DFT results

| Crystal | Case | Theory | Remark | Result |
|---|---|---|---|---|
| a free-standing (001) film of 6 cation layers cut from tetragonal (P42/nmc) Hf0.5Zr0.5O2 | indexed on a 3.6 × 3.6 × 5.2 Å cell, Hf and Zr in alternate planes, with 3 H2O taken up on each face per 26 Å² cell | PBEsol on r2SCAN+rVV10 geometries | not checked against measurements; the film left that phase as it relaxed, and what it became depends on the search; some molecules are loosely bound and turn easily; sensitive to the arrangement of H | magnitude of the difference between its faces' vacuum levels 0.00 eV |
| unsupported 2-cation-layer (010) slab cleaved from ferroelectric o-HfO2 (Pca21) | bulk P along [001], H2O surface density of 2 per 26 Å² on each of the two faces | r2SCAN on r2SCAN+rVV10 geometries | not checked against measurements; sensitive to the arrangement of H | magnitude of the difference between its faces' vacuum levels 0.00 eV |
| substrate-free ZrO2 film 5 cation layers thick, cut parallel to the (101) plane of the tetragonal P42/nmc crystal | HCl adsorbed on both surfaces at 1 per 45 Å² each, indexed to lattice parameters 3.6, 3.6 and 5.2 Å | LDA on r2SCAN+rVV10 geometries | not checked against measurements; sensitive to the arrangement of H | magnitude of the difference between its faces' vacuum levels 0.01 eV |
| a free-standing (001) film of 6 cation layers cut from brookite (Pbca) TiO2 | indexed on a 9.2 × 5.4 × 5.1 Å cell, with 5 H2O taken up on each face per 50 Å² cell | r2SCAN+rVV10 | not checked against measurements; some molecules are loosely bound and turn easily; sensitive to the arrangement of H | magnitude of the difference between its faces' vacuum levels 0.74 eV; change in ionisation energy from the bare film (from the bulk band edge, mean of both faces) -1.12 eV |